Computed values

crystal; space group; case; theory; lowest principal plasma energy [eV]; intermediate-to-maximum principal plasma frequency ratio; reflectance (633 nm) [%]; plasmonic quality factor −ε_1/ε_2 at 633 nm; L*; red–green coordinate a*
SmCu2Si2; I4/mmm; wavelength: 633, thickness: 10; DFT-r2SCAN; 5.20; 0.97; 53; 0.00; 75; 4